Simulation summary

1. ZrNb$_7$ in P2/m, -1.5% biaxial strain in the (100) plane: SevenNet-0 (machine-learned potential) strain energy E$_s$ 4.210 meV per atom, mean in-plane stress (negative in compression) -2.625 GPa
2. 2H graphite (C), +1% biaxial strain in the (0001) plane: vdW-DF strain energy E$_s$ 6.293 meV per atom, mean in-plane stress (negative in compression) 10.57 GPa